Within r²SCAN, hydrogen interstitial in melt-quenched amorphous InGaZnO4 (270 K/ps) (charge -1, with H bonded to Zn at 1.73 Å, In at 1.87 Å, and 2.46 Å from the nearest O) (remark: a learned potential made the glass; this method's wavenumbers just missed their lab check) is found to have a highest-frequency H vibrational mode (harmonic) of 1567 cm^-1 and a Bader charge on H of -0.47 e.